With DFT-HSE06, we obtain for Li_Al-B_Al in 2H-aluminum nitride (charge -1, spin 1/2, about C1 symmetry, nucleus: Al with 4 N at 1.88 to 1.93 Å, 4.31 Å from the atom with the most spin) an e²qQ/h of ²⁷Al of 2.89 MHz, a η of 0.57, a spin density integrated over the atom's Voronoi cell of 0.010 electrons, a s-orbital spin population in the atom's PAW sphere of 0.001 electrons, a site-projected net spin of p character (PAW sphere) of 0.005 electrons and a d-projected spin magnetization within the atom's PAW sphere of 0.002 electrons.

With rev-vdW-DF2, we obtain for the band of the O-H stretch of weakly hydrogen-bonded OH bonded to Si (2 modes per cell) at the reacting site before the step O-HfCl3* + H2O2 → O-HfCl2(OOH)* + HCl (earlier: HfCl4 binds at O-H and loses Cl as HCl) on (101)-oriented alpha-cristobalite SiO₂ with 4.9 Q3 Si-OH surface sites per nm² (cell area 1.6 nm²) a d_avg of the bonds involved in the stretching mode of 0.974 angstrom.

With B3LYP-D4/C-PCM with 12 explicit outer waters, we obtain for aqueous [Ce(H3SiO4)2(H2O)6]²⁺ (dodecahedral, singlet, ligand bound by 2 O, protonated at O ×6; ligand, in any protonation state: silicate) a dav(Ce–O_ligand) of 2.131 angstrom, an average Ce–OH₂ bond length of 2.546 angstrom, a number of H-bonds donated by the solute to the outer waters of 11 and a nHB accepted from outer-shell waters of 5.

Calculations on S_C-C_Si in 4H-silicon carbide (4H polytype, charge +1, spin 1/2, on the hexagonal site of C and the quasi-cubic site of Si, about Cs symmetry, nucleus: S with 3 Si at 2.13 to 2.15 Å, part of the defect, 2.45 Å from the atom with the most spin) with PBEsol on HSE06 geometries (remark: the isotropic part lacks core polarization) yield a ³³S Fermi contact hyperfine coupling of 44.0 MHz and a dipolar part T of the ³³S hyperfine tensor (A∥ = A_iso + 2T) of 1.75 MHz.